{"formula": "Y2VPO8", "sg": "I-4m2", "xc": "PBEsol", "ε(0)": 10.4}
{"formula": "CuCdVO4", "sg": "Cmcm", "xc": "PBEsol", "remark": "doubtful: two programs disagree under PBEsol", "ε(0)": 14.9}
{"formula": "FrInSe2", "sg": "R-3m", "xc": "r2SCAN+D3(BJ)-ATM", "ε(0)": 14.6}
{"formula": "CsCa2TaO5", "sg": "Immm", "xc": "PBEsol", "ε(0)": 26.2}
{"formula": "Sc2In2AlN5", "sg": "R3m", "case": "at 2 GPa", "xc": "PBEsol", "ε(0)": 36.5}
{"formula": "TiO2-II", "sg": "Pbcn", "case": "+5.4% shear strain between [001] and [100]", "xc": "PBEsol", "ε(0)": 74.8, "expt.": "unstrained TiO2 (rutile, P42/mnm): static permittivity 100 (static)"}
{"formula": "GeBiTe3", "sg": "R-3", "xc": "r2SCAN+D3(BJ)-ATM", "remark": "doubtful", "ε(0)": 27.2}
{"formula": "SrHOI", "sg": "P63mc", "case": "at 6 GPa", "xc": "PBEsol", "ε(0)": 7.0}